Calculated properties

r²SCAN+U run on triclinic BiV2O6 (P-1, no. 2) finished: crystal density = 6.02 g cm⁻³